1. 4H-SiC in P63mc, vanadium (V, which isn't a vacancy) on Si's site next to interstitial C, 4H polytype, charge +1, spin 1, on the quasi-cubic site of Si, about C3v symmetry, nucleus: Si with 4 C at 1.85 to 1.96 Å and 1 V at 2.58 Å, 2.58 Å from the atom with the most spin, mean of 3 alike: r²SCAN on HSE06 geometries (remark: the ground state is unsure) integrated spin magnetization in the atom's Voronoi volume 0.021 electrons
2. interstitial O near the interface of amorphous HfO2 on amorphous InGa3Zn2O8, 4.1 Å into the amorphous HfO2 from interface 2, bonded to 2 Hf + 1 O at charge 0, bonded to 5 Hf at charge -2: HSE06 (remark: one site in one model; its depth differs with its charge; this method missed its lab check) isotropic O-17 hyperfine coupling constant of the atom with the largest spin density, charge state -1 -64.3 MHz